First-principles data

At the PBEsol on HSE06 geometries level, the As-Mn pair (As_N–Mn_Ga) in wurtzite GaN (charge -1, spin 5/2, about C3v symmetry, nucleus: Ga with 4 N at 1.96 to 1.98 Å, 5.66 Å from the atom with the most spin) (remark: the isotropic part lacks core polarization) shows an isotropic hf interaction constant a of ⁶⁹Ga of -1.30 MHz and an axial hyperfine coupling constant b of ⁶⁹Ga (with A∥ = a + 2b) of 0.27 MHz. According to HSE, the Al-H pair (Al_Hf–H_i) in o-HfO2 (No. 29) (charge -1, spin 1/2, about C1 symmetry, nucleus: Hf with 7 O at 2.05 to 2.44 Å, with the most spin) (remark: hardly checked against measurements for such a metal; this charge is never the stable one; the electron may be partly the host's own; the orbital term is left out, and may be large; the isotropic part lacks core polarization) has a ¹⁷⁷Hf principal hyperfine coupling constant (smallest in magnitude) of -7.56 MHz, an intermediate-magnitude principal value of the ¹⁷⁷Hf hyperfine tensor of 8.19 MHz and a largest-magnitude principal value of the ¹⁷⁷Hf hyperfine tensor of -14.3 MHz. At the HSE level, Co replacing Ti in anatase (TiO2) (net spin 3 μB at charge +2 and 2 μB at charge +1, in a metastable form at charge +1) (remark: the same atoms are lower as another defect; the spin is unsure; the carrier changes its orbital on the way; the host also self-traps holes; such barriers missed their lab check, and real ones can be far lower) shows a Marcus hole-capture barrier, q = +1 of 0.00 eV. According to r²SCAN, Cd on Ga's site in zinc-blende GaP (F-43m) (charge -1, atom: Ga with 4 P at 2.32 to 2.37 Å, 3.9 Å from the defect) has a net Bader charge on Ga in the ground state of 0.80 e and a Ga Bader charge variation ΔQ with respect to the perfect lattice of 0.00 e. At the r²SCAN level, a vacant In site at the P-core 90° Shockley partial dislocation in InP (No. 216) (Burgers vector 1/6⟨112⟩, line along ⟨110⟩, glide plane (111), core structure: glide set, with the double-period reconstruction, one defect per 16.7 Å of line) (remark: not checked against measurements; includes the potential of a charged line, which depends on the cell; a neighbour fills the vacancy at the core or in the bulk) shows a charge transition level ε(-1/-3) at the dislocation core, relative to the bulk VBM of 0.94 eV. According to RPBE//rev-vdW-DF2, an adlayer of dmap on Al-terminated Ni2Al3(10-11) (1.21 nm² cell, dmap: 1-dimethylamino-2-propoxide) (remark: not checked against measurements) has a ΔE_f per adsorbate at θ = 0.8 nm⁻² (ref. CH4(g), H2O(g), NH3(g), H2(g)) of 4.27 eV, a ΔE_f per adsorbate at θ = 1.7 nm⁻² (ref. CH4(g), H2O(g), NH3(g), H2(g)) of 4.43 eV, a ΔE_f per adsorbate at θ = 2.5 nm⁻² (ref. CH4(g), H2O(g), NH3(g), H2(g)) of 4.75 eV, a ΔE_f per adsorbate at θ = 4.1 nm⁻² (ref. CH4(g), H2O(g), NH3(g), H2(g)) of 5.49 eV and a ΔE_f per adsorbate at θ = 5.0 nm⁻² (ref. CH4(g), H2O(g), NH3(g), H2(g)) of 6.04 eV. According to HSE, a Si vacancy near the SiO2/relaxed Si0.75Ge0.25(001) interface (1.2 Å into the Si0.75Ge0.25 from interface 1, at a site bonded to 1 Ge + 1 O + 2 Si) (remark: one site in one model; includes a wider rearrangement of the stack; the carrier is trapped on other atoms nearby; its rebonding leaves an atom further out short of a bond; this method missed its lab check) has a defect level above the Si0.75Ge0.25 VBM for a change of charge from +1 to 0 with atoms frozen in the initial-state geometry of 0.43 eV, an energy gained by relaxing the defect in charge state 0 from the geometry of charge state +1 of 0.42 eV and a mass-weighted displacement ΔQ between charge states +1 and 0 of 4.3 amu^½ Å. According to r²SCAN, an N vacancy with added H and F near the interface of Si3N4 on the polar faces of GaN (1.4 Å into the GaN from interface 1, the Ga face, (0001), of GaN against Si3N4) (remark: one site in one model; this method missed its lab check) has a N-H bond distance, charge state +3 of 1.034 angstrom, a harmonic-approximation N-H stretch wavenumber ν̃ at q = +3 of 3166 cm⁻¹, an anharmonic N–H stretching frequency, charge state +3 of 2942 cm⁻¹, a harmonic N–²H stretching frequency, charge state +3 of 2313 cm⁻¹ and a N-D stretch frequency including anharmonicity, defect charge +3 of 2194 cm⁻¹. At the LAK on r2SCAN geometries level, an O atom (bonded to 1 In and 2 Ga; 2.99 Å from the defect) at an O vacancy (charge +2; the missing O was bonded to 2 In and 2 Ga; nearest metals In at 2.1 Å, Ga at 2.2 Å, In at 2.2 Å, Ga at 2.5 Å and Ga at 3.7 Å) in amorphous In-Ga oxide (In:Ga = 2:1) (remark: such values missed their lab check; a learned potential made the glass) shows a ¹⁷O QCC (C_Q) of 3.77 MHz. At the r2SCAN on HSE06 geometries level, Co on Hf's site in HfZrO4 (Pc) (polar orthorhombic phase, Hf and Zr in alternate (001) planes, charge +1, spin 1, about C1 symmetry, nucleus: O with 1 Co at 1.94 Å, 1 Hf at 2.07 Å and 1 Zr at 2.20 Å, 1.94 Å from the atom with the most spin) (remark: a lower, rearranged state exists; the ground state is unsure) shows a nuclear quadrupole coupling constant of ¹⁷O of -6.20 MHz and a site spin magnetisation (Voronoi-cell integration) of 0.054 electrons. According to PBEsol on HSE06 geometries, the Al-B pair (Al_Si–B_Si) in sinoite (Si2N2O) (charge -1, spin 1/2, about C1 symmetry, nucleus: Si with 1 O at 1.61 Å and 3 N at 1.74 Å, 4.0 Å from the atom with the most spin) (remark: the isotropic part lacks core polarization) has a ²⁹Si isotropic hf coupling (A_xx + A_yy + A_zz)/3 of -4.57 MHz and a ²⁹Si anisotropic HFCC A_aniso (A∥ = A_iso + 2A_aniso) of -0.89 MHz. According to r2SCAN+rVV10, the reaction Sr-O + H2 → Sr-H + H-O of one molecule with one Sr-O bond in non-crystalline SrTiO3 (at one 2.59 Å bond picked as typical, with the attacked Sr bonded to 7 O, and the leaving O to 1 Ti and 3 Sr at angles of 89°, 97° and 110° to the bond) (remark: this method missed its lab check on reaction energies; a learned potential made the glass; other bonds change too; the search is unsure in glasses with a metal; reducing the cations instead may be far more favourable; the attacked bond doesn't fully break) has a reaction free energy (25 °C, 1 bar of each gas) of 1.73 eV, a reaction free energy (400 °C, 1 bar of each gas) of 2.24 eV and a reaction free energy (900 °C, 1 bar of each gas) of 2.92 eV. According to r²SCAN, interstitial He in WSi2 (I4/mmm) (most stable site, He next to 4 Si, He taken from He gas) (remark: not checked against measurements) has an E_sol (no ZPE) of 5.84 eV and a dissolution energy including zero-point vibrational energy of 5.99 eV. At the rev-vdW-DF2//r2SCAN+rVV10 level, the reaction Pd* + 2 Cl* + H(Me2amd)(g) → Pd vacancy + PdCl(Me2amd)(g) + HCl(g) (Me2amd = N,N'-dimethylacetamidinate) at a top Pd atom (originally bonded to 4 Cl) on α-PdCl2(110) surface (1.55 nm² cell) (remark: r2SCAN+rVV10 missed its lab check on which materials etch) shows an energy change of the overall reaction per etched atom of 3.94 eV. At the r2SCAN with semicore states level, an In atom (bonded to 6 O at 2.14 to 2.28 Å) in amorphous mixed oxide of indium, gallium and zinc in the atomic proportions 2:1:1 (defect-free, quenched sample 8) (remark: such values missed their lab check, which had only other elements; a learned potential made the glass) shows a C_Q(¹¹⁵In) of -157 MHz. At the rev-vdW-DF2 level, the CoCl/CoSi(100) adsorption system (Co/Si-terminated, 6.8 CH3/nm² preadsorbed) (1.17 nm² cell) (remark: the layer rearranges into a higher form than its reference, and a lower one may exist) shows a net Bader charge of the adsorbate of -0.44 e, a ΔΦ (after minus before adsorption) of 0.11 eV and a harmonic ν_max of the adsorbate of 336 cm⁻¹. According to ωB97M-V//ωB97X-D3(BJ), Ni(dmap)2 + CH3 → Ni(CH3N(CH3)CHCH(CH3)O)(dmap) + CH4 in the gas phase (dmap: 1-dimethylamino-2-propoxide) (remark: this method missed its lab check on activation energies) has an enthalpy barrier at 298 K with respect to the free reactants on the doublet potential energy surface of 45.6 kJ/mol. According to PBEsol (partly with r2SCAN force constants) + T-matrix and Boltzmann transport, interstitial C in zinc-blende BP (F-43m) (neutral) (remark: the same calculation in r2SCAN missed its lab check; rough, as it's largely extrapolated to long waves; from a small supercell, whose images affect the defect strongly; the force constants are rough) has a κ_ph (T = 300 K, n_def = 1 × 10²¹ cm⁻³) of 33.0 W/m-K. At the r2SCAN+rVV10 level, the band of the Si-O stretch of O bonded to Hf and Si (one mode per cell) at the reacting site after the step Hf-O-H* + Ti(OMe)4 → Hf-O-Ti(OMe)3* + MeOH (earlier: HfCl4 binds at O-H and loses Cl as HCl, then H2O replaces the grafted group's Cl with OH, releasing HCl (three times)) on α-cristobalite SiO2(101) surface with 4.9 single silanol groups per nm² (1.6 nm² cell) (remark: not checked against measurements; the product may have lower forms) shows an absolute IR intensity A per cell (E-field perpendicular to the surface) of 230 km/mol. According to r2SCAN with a full core hole, an O atom (neighbours Ga at 1.84 Å (which has 5 O), Ga at 1.88 Å (5 O), In at 2.04 Å (5 O)) in amorphous InGaO_x (In/Ga = 1/2) (defect-free, quenched sample 1, 1 eV broadening, energy scale calibrated to ZnO's measured peak) (remark: not checked against measurements; a learned potential made the glass) has a cross section at the 1st of 3 maxima in the O K-edge NEXAFS spectrum of 0.61 Mb, a σ_peak (O K-edge, 2nd of 3 peaks) of 1.20 Mb and a photoabsorption cross-section σ at the 3rd of 3 O K-edge peaks of 0.34 Mb. According to DFT-LDA, a parallel WSi2N4 bilayer sliding from AbBcBbA BcCaCcB to AbBcBbA CaAbAaC stacking (at -4% biaxial strain, sites lettered from the bottom, anions in capitals) (remark: not checked against measurements; the LDA lacks long-range dispersion) has an interlayer binding energy E_b of 8.84 meV Å⁻². At the rev-vdW-DF2 with HSE06 band edges level, Ce replacing Al in YAl3N4 (No. 8) (an ordered alloy, on the 2a site with 4 N neighbours at a mean 1.96 Å, with the pure elements as reservoirs) (remark: not converged with the cell's size; not checked against measurements) shows a defect formation energy E^f for a mid-gap Fermi level of 0.77 eV and a ground-state defect charge for E_F − E_V = E_g/2 of 1 e. According to GGA-PBEsol, the band of the N-C stretch of CH2 bonded to C and N (the 4th highest in wavenumber of 4 such; one mode per cell) at the reacting site after the step Hf(NEtMe)4 → Hf(NEtMe)3* + NEtMe* on bare (0001) facet of β-phase Si3N4 (1.5 nm² cell) (remark: such values missed their lab check in r2SCAN+rVV10; the product may have lower forms) has an ω_harm of 816 cm⁻¹. At the r²SCAN level, migration of the Li interstitial in Ni2Si (No. 62) (axes b < a < c) (remark: not checked against measurements) shows a migration energy along [010] of 0.68 eV, a barrier to migration parallel to the (100) plane of 0.92 eV, a migration energy for three-dimensional diffusion of 1.11 eV and a formation energy of the highest transition state for Li migration, referenced to bulk Li of 3.44 eV.